Task: estimate the DFT-LDA result for Zr5Zn4Ga(110) [P4/mmm, No. 123] (4.4 Å film) (remark: doubtful: it includes the strain energy of another functional's geometry).
Answer: γ_surf 1.85 J/m²